DFT results

diamond-cubic Ge, Mn_Ge center, at the measured lattice, charge -2, spin 5/2, about Td symmetry, nucleus: Ge with 4 Ge at 2.44 to 2.45 Å, 6.19 Å from the atom with the most spin, mean of 12 alike
functional: PBEsol on HSE06 geometries
remark: the isotropic part lacks core polarization
isotropic ⁷³Ge hyperfine coupling a: -2.46 MHz
axial ⁷³Ge hyperfine coupling b (A∥ = a + 2b): -0.12 MHz